DFT results

Task: estimate the r2SCAN result for Mg2Sr2Zn15 [R-3m, #166].
Answer: interband ε2 at 3 eV 11 and interband ε2 at 5 eV 3.2

Q: What does r2SCAN give for InS4Sc8 [I4/m, #87]?
A: The interband ε2 at 3 eV is 9.4 and the interband ε2 at 5 eV is 5.6.

Q: What does r2SCAN give for AuOP2Pr2 [C2/m, #12]?
A: The interband ε2 at 3 eV is 12 and the interband ε2 at 5 eV is 9.1.

Task: estimate the r²SCAN+rVV10 result for La4N2Sb3 [C2/m, #12].
Answer: interband ε2 at 3 eV 8.0 and interband ε2 at 5 eV 8.1

Q: What does r2SCAN give for Ge3RhY [P2/m, #10]?
A: The interband ε2 at 0.5 eV is 41, the interband ε2 at 0.75 eV is 36, the interband ε2 at 1 eV is 22, the interband ε2 at 1.25 eV is 17, the interband ε2 at 1.5 eV is 15 and the interband ε2 at 2 eV is 15.

Task: estimate the r2SCAN result for ZrPd6Zn [P4/mmm].
Answer: interband ε2 at 0.5 eV 26, interband ε2 at 0.75 eV 22, interband ε2 at 1 eV 29, interband ε2 at 1.25 eV 27, interband ε2 at 1.5 eV 24 and interband ε2 at 2 eV 34

Q: What does r2SCAN give for Au2In2Mg [Pmmn, #59]?
A: The interband ε2 at 3 eV is 14 and the interband ε2 at 5 eV is 3.0.

Q: What does r2SCAN give for NbPtRhZn [I-4m2, #119]?
A: The interband ε2 at 0.5 eV is 64, the interband ε2 at 0.75 eV is 36, the interband ε2 at 1 eV is 31, the interband ε2 at 1.25 eV is 28, the interband ε2 at 1.5 eV is 26 and the interband ε2 at 2 eV is 23.

Q: What does r2SCAN give for AlScSnZn [Pmmm, #47]?
A: The interband ε2 at 0.5 eV is 24, the interband ε2 at 0.75 eV is 19, the interband ε2 at 1 eV is 19, the interband ε2 at 1.25 eV is 25, the interband ε2 at 1.5 eV is 27 and the interband ε2 at 2 eV is 34.

Q: What does r2SCAN give for Ag6AlMg8 [R-3, #148]?
A: The interband ε2 at 3 eV is 9.5 and the interband ε2 at 5 eV is 2.4.

Task: estimate the r2SCAN result for Au3La4Pt2 [P-3m1, #164].
Answer: interband ε2 at 0.5 eV 77, interband ε2 at 0.75 eV 52, interband ε2 at 1 eV 40, interband ε2 at 1.25 eV 28, interband ε2 at 1.5 eV 21 and interband ε2 at 2 eV 11

Task: estimate the r2SCAN result for Ag2CeIn [Fm-3m, #225].
Answer: interband ε2 at 3 eV 12 and interband ε2 at 5 eV 7.6

Task: estimate the r2SCAN result for CrVW [I4mm, #107].
Answer: interband ε2 at 0.5 eV 60, interband ε2 at 0.75 eV 54, interband ε2 at 1 eV 43, interband ε2 at 1.25 eV 37, interband ε2 at 1.5 eV 30 and interband ε2 at 2 eV 27

Q: What does r2SCAN give for MgZn2-type Ni2U?
A: The interband ε2 at 3 eV is 23 and the interband ε2 at 5 eV is 9.8.

Task: estimate the r2SCAN result for CPRu2Sm [Cmcm, #63].
Answer: interband ε2 at 0.5 eV 35, interband ε2 at 0.75 eV 31, interband ε2 at 1 eV 31, interband ε2 at 1.25 eV 28, interband ε2 at 1.5 eV 26 and interband ε2 at 2 eV 18

Task: estimate the r2SCAN result for NbTa [P2_1/m, #11].
Answer: interband ε2 at 0.5 eV 80, interband ε2 at 0.75 eV 21, interband ε2 at 1 eV 12, interband ε2 at 1.25 eV 11, interband ε2 at 1.5 eV 11 and interband ε2 at 2 eV 11